O vacancy close to the SiO$_{2}$/Al$_{0.25}$Ga$_{0.75}$N interface for the two polar orientations of Al$_{0.25}$Ga$_{0.75}$N, 1.4 Å inside a-SiO$_{2}$, from interface 1, the metal face (0001) of Al$_{0.25}$Ga$_{0.75}$N against SiO$_{2}$, site with 1 Ga + 2 Si neighbours / HSE06 (remark: one site in one model; includes a wider rearrangement of the stack; the carrier is trapped on other atoms nearby; not converged with the cell's size; this method missed its lab check) / disproportionation energy U_eff for 2 D^q → D^(q+1) + D^(q−1), q = +1 -0.03 eV / disproportionation energy U_eff for 2 D^q → D^(q+1) + D^(q−1), q = 0 0.96 eV